yttrium tetraboride [P4/mbm]; r2SCAN meta-GGA; length of lattice vector a: 7.103 Å; unit cell dimension c: 4.019 Å [lab value: a = 7.09, c = 4.01 Å (tetragonal D1e)]